compound  symmetry  case  theory  average DOS within approximately ±0.4 eV of the Fermi level [states/eV per atom]
NbTa2Sb  P42/mmc  neutral antimony vacancy, supercell of 32 atoms  vdW-DF3-opt2  0.876
SnGa4Zn3Ba2  P-4m2  neutral gallium vacancy (site 1 of 3), supercell of 30 atoms  PBEsol  0.370
SrMg2PtGe  I4mm  Ag substituting for Mg, 1 in 10  r2SCAN  0.431
TiNb2HfO8  Pm  neutral niobium vacancy (site 1 of 2), supercell of 24 atoms  PBEsol  0.668